First-principles data

Compound  Symmetry  System  Method  Remark  Substitution energy [eV]
Y3Pd2Ga  P4/mmm  La substituting for Y (8-fold site), 1 in 12  DFT-PBEsol  -  0.40
h-InO₃Y  -  Pb dopant on an In site, 1 in every 6 substituted  MACE-MPA-0 (machine-learned potential)  -  2.14
Ga₄In₂S₃Te₃  -  Bi dopant on a Te site (next to 3 Ga) in a sheet, 1 in every 9 substituted  DFT-HSE06  doubtful: it includes the strain energy of another functional's geometry  1.73
Fe5RhPt2  I4/mmm  Pd substituting for Rh, 1 in 4  MACE-MPA-0 (machine-learned potential)  -  0.10
hexagonal O₃Y₂  P3̄m1, No. 164  Rh dopant on an Y site, 1 in every 12 substituted  DFT (LDA)  doubtful: it includes the strain energy of another functional's geometry  8.66
6H-BaFeO₃  P6₃/mmc, No. 194  Mn dopant on a Fe site (site 2 of 2), 1 in every 6 substituted  optPBE-vdW  -  -1.30
La2YSb2  P4/mbm  Sn substituting for Sb, 1 in 16  DFT-HSE06  -  0.74
Ga₃In₅Se₄Te₄  P3m1, No. 156  P dopant on a Se site (site 2 of 4), 1 in every 12 substituted  r²SCAN+D3(BJ)-ATM  doubtful: it includes the strain energy of another functional's geometry  1.44
C-type Lu₂O₇Si₂  -  Se dopant on an O site (site 3 of 3), 1 in every 28 substituted  DFT-r2SCAN  doubtful: the cell isn't fully relaxed  5.23
B₄Nb₃Ti  Pmm2, No. 25  C dopant on a B site (site 4 of 4), 1 in every 16 substituted  PET-OMat-S (machine-learned potential)  -  1.06
CaCuO₂  P4/mmm, No. 123  Se dopant on an O site, 1 in every 16 substituted  DFT-HSE06  doubtful: it includes the strain energy of another functional's geometry  4.01
palmierite-type Ba₃Nb₂O₈  R3̄m, No. 166  Si dopant on an O site (2-fold site), 1 in every 32 substituted  r²SCAN+D3(BJ)-ATM  -  8.24